First-principles data

HSE06 predicts that V_O near the a-HfO₂/a-In₃GaZn₂O₈ interface (interface 1, depth 4.4 Å into a-HfO₂, 3 hafnium neighbors) (remark: one site in one model; one charge is only metastable; the defect moves or rebonds away from this site; not converged with the cell's size; a lower structure may be missing; this method missed its lab check) has a transition level above valence band of amorphous In3GaZn2O8 (+2/+1) of 5.35 eV, a transition level below conduction band of amorphous In3GaZn2O8 (+2/+1) of -3.08 eV, a transition level above valence band of amorphous HfO2 (+2/+1) of 5.81 eV, a transition level below conduction band of amorphous HfO2 (+2/+1) of -0.25 eV, a transition level above valence band of amorphous In3GaZn2O8 (+2/0) of 4.22 eV and a transition level below conduction band of amorphous In3GaZn2O8 (+2/0) of -1.95 eV.
HISS predicts that near-interface Mg_In in an a-Al₂O₃/a-In₃GaZn₂O₈ stack (d_int = 2.4 Å (in a-In₃GaZn₂O₈, from interface #1)) (remark: one site in one model; a metastable level in HSE06; the glass itself may hold the carrier; includes a wider rearrangement of the stack; the same calculation in HSE06 missed its lab check) has a transition level above valence band of amorphous In3GaZn2O8 (+1/0) of 2.48 eV.